Q: What does ωB97X-D3(BJ) give for the gas-phase conversion of BBrF2 to BF3 via protonolysis by HF with release of HBr?
A: The B-F distance (new bond, first product) is 1.32 Å, the first-product Mayer bond order for the newly created B–F bond is 1.25, the charge on B in the first product from Hirshfeld population analysis is 0.43 e, the newly formed H–Br bond distance in product 2 is 1.42 Å and the Mayer bond order (MBO) of the newly formed H–Br bond in the second product is 0.99.